Simulation summary

LDA (VWN) gives Ni2Si2Sr (space group I4/mmm, no. 139) (-1.2% (001) biaxial strain) a DOS near EF (about ±0.2 eV) of 0.586 states/eV per atom.
r2SCAN meta-GGA gives CoCu4In (space group F-43m, no. 216) (remark: not the ground state; doubtful) a polycrystalline longitudinal sound velocity of 4.073 km/s, a transverse elastic wave velocity in the polycrystal of 1.134 km/s and a Debye temperature derived from elastic moduli of 162.4 K.
MS2 gives GaGeLa2 (space group Fm-3m, no. 225) a DOS near EF (about ±0.2 eV) of 0.739 states/eV per atom and an average Fermi velocity of 4.274 10⁵ m/s.
DFT (PBEsol) gives Se4Sn3Zn (space group Amm2, no. 38) (using the Cd3ZnSe4 cell parameters) a lowest zone-center optical phonon frequency (negative if imaginary) of -66.99 cm⁻¹.
MS2 predicts that SeTeTi (space group P3m1, no. 156) (using the MnSeTe cell parameters) has a computed band gap of 0.0 eV.
MACE-MPA-0 (machine-learned potential) predicts that PbSr4Te5 (space group I4/m, no. 87) has a c44 of 15.40 GPa, a highest phonon frequency at q = 0 for the cell used in the calculation of 116.6 cm⁻¹, a Hill-averaged Poisson ratio of 0.246, a polycrystalline longitudinal sound velocity of 3.495 km/s, a transverse elastic wave velocity in the polycrystal of 2.028 km/s and a Debye temperature derived from elastic moduli of 200.4 K.
r2SCAN meta-GGA gives CaLa2O6Ti (space group R-3, no. 148) (using the La2PbTiO6 cell parameters) a computed minimum direct energy gap of 3.532 eV.
optB88-vdW gives AlBaPtSn2 (space group Imm2, no. 44) a volume per atom of 27 Å3/atom.
MACE-MPA-0 (machine-learned potential) gives Ag2AuCo (space group R3m, no. 160) (using the PtAuAg2 cell parameters) (remark: without LO-TO splitting) a highest phonon wavenumber at q = 0 (without LO–TO splitting) of 165 cm⁻¹.
r2SCAN meta-GGA gives 4H-zinc sulfide (+0.8% strain applied along the [0001] axis) a strain energy of 0.398 meV/atom and a uniaxial tensile stress (negative in compression) of 1.006 GPa.
r2SCAN meta-GGA predicts that Bi2Hf3P2Zr (space group P3m1, no. 156) has an E_f of -1.0 eV/atom.
DFT (PBEsol) predicts that Al3Ga2P3Sb2 (space group Imm2, no. 44) has a volume per atom of 23 Å3/atom.
DFT (PBEsol) gives Mo2Nb (space group P4/nmm, no. 129) a resistivity–mean free path product in the basal plane of 7.134 10⁻¹⁶ Ω m², a bulk resistivity × MFP, c direction of 8.659 10⁻¹⁶ Ω m², a Hill-averaged Poisson ratio of 0.321, a polycrystalline longitudinal sound velocity of 6.187 km/s, a transverse elastic wave velocity in the polycrystal of 3.176 km/s and a Debye temperature derived from elastic moduli of 420.2 K.
HSE06 hybrid DFT gives CdHg2S4Zn (space group P3m1, no. 156) (using the MgHg2ZnS4 cell parameters) a computed band gap of 1.3 eV.
r²SCAN+SOC gives CSnTa2 (space group R-3m, no. 166) an E_f of -0.4 eV/atom.
AM05 gives HgGeF6 (space group R-3) a volume per atom of 13 Å3/atom.
PET-OMAD-S (machine-learned potential) gives In8P5Sb3 (space group Pm, no. 6) a lowest zone-center optical phonon frequency (negative if imaginary) of 23.86 cm⁻¹.
HSE06+D3(BJ) gives orthorhombic CuGeO3 (space group Pmma) (-1% biaxial strain in the (001) plane) (remark: not the ground state) a net magnetization of 0.2 μB/atom.
optB88-vdW gives AsSb3Sn4Sr2 (space group Cm, no. 8) a volume per atom of 34 Å3/atom.
r2SCAN meta-GGA predicts that vanadium disulfide (VS2) (space group R-3m, no. 166) (using the NbS2 cell parameters) has a DOS near EF (about ±0.2 eV) of 0.342 states/eV per atom, an average Fermi velocity of 1.220 10⁵ m/s, a spin polarization near EF of 97.52 % and a maximum local spin moment of 1.230 Bohr magnetons.
MS1 predicts that ClO3ScSr2 (space group P4/nmm, no. 129) (+3% strain applied along the [110] axis) has a computed band gap of 4.6 eV.
GAM gives H4NaSc (space group Cmcm, no. 63) a static k value of 11.
DFT (PBEsol) predicts that AlCrH6 (space group R-3, no. 148) has a net magnetization of 0.4 μB/atom.
r2SCAN meta-GGA predicts that Co4Ge4HfZr (space group Cmmm, no. 65) has a density of 9.266 g/cm^3, an average nearest-neighbor distance of 2.414 angstrom, a unit-cell parameter a of 5.353 angstrom, a b of 9.957 angstrom, a c-axis lattice parameter of 5.353 angstrom and an avg. distance from Zr to its 16 NNs of 3.033 angstrom.
r²SCAN+D4 gives CsGaInO4Rb (space group I-4, no. 82) a computed band gap of 3.0 eV.
AM05 predicts that Sc2Te2Se (space group Cc) has a volume per atom of 28 Å3/atom.
DFT (PBEsol) gives silver arsenate (Ag3AsO4) (space group P-43n, no. 218) (+1% (001) biaxial strain) a DOS near EF (about ±0.4 eV) of 0.317 states/eV per atom, a strain energy of 0.692 meV/atom and an average of the two in-plane principal stresses (tension taken as positive) of 0.752 GPa.
PBEsol+D3 gives Al3As2Sb (space group Imm2) (remark: doubtful: it includes the strain energy of another functional's geometry) an E_f of -0.3 eV/atom.
GW (G₀W₀@PBE) predicts that AsKNa2 (space group Fm-3m, no. 225) has a computed band gap of 1.2 eV.
r2SCAN meta-GGA predicts that PtSiZn (space group F-43m, no. 216) has an E_f of -0.5 eV/atom.
optB86b-vdW predicts that PS3Sn (space group R-3, no. 148) (-3% strain applied along the [11-20] axis) (remark: doubtful: the cells may differ in a second way, such as a distortion that only some of them made, so their differences needn't come from the stated change) has a computed minimum direct energy gap of 1.655 eV.
HSE06 hybrid DFT predicts that TiRhCo2 (space group P4/mmm) has a DOS near EF (about ±0.4 eV) of 0.539 states/eV per atom.